First-principles data

We ran r²SCAN+rVV10 on CuAu-ordered InAlAs2 in P-4m2 and found that its net magnetization is 0.00 μB/atom.
When BaGa3SbO5 in Cm, no. 8 is calculated with DFT (r2SCAN), the net magnetization is 0.00 μB/atom.
We ran HSE06+D3 on ScAlNb2Te6 in P-3m1, no. 164 and found that its net magnetization is 0.00 μB/atom.
When VHBr in Pmmn, no. 59 is calculated with r²SCAN+rVV10, the net magnetization is 0.00 μB/atom.
When TaMn3C in Pm-3m is calculated with DFT (r2SCAN), the net magnetization is 0.13 μB/atom.
We ran hybrid DFT (HSE06) on Na2CuCoF6 in P2_1/c, no. 14 and found that its net magnetization is 0.00 μB/atom.
We ran r²SCAN+U on Cu8Os4Ta3NbO24 in R-3, no. 148 and found that its net magnetization is 0.00 μB/atom.
When MgVMo3N6 in P6_322, no. 182 is calculated with DFT (PBEsol), the net magnetization is 0.09 μB/atom.